Simulation summary

We ran LAK on r2SCAN geometries on an O atom (bonded to 2 In and 1 Ga; to 2 In, 1 Ga and 1 Zn without the defect; 2.75 Å from the defect) at interstitial H (charge -1; as H on metal; nearest metals Zn at 1.6 Å, Zn at 1.8 Å, Ga at 2.8 Å, Ga at 3.0 Å and In at 3.1 Å) in non-crystalline InGaZnO4 formed by cooling at 3 kelvin per picosecond (remark: such values missed their lab check; a learned potential made the glass; usually not the lowest form at this charge) and found that its quadrupole coupling C_Q of ¹⁷O is 4.25 MHz.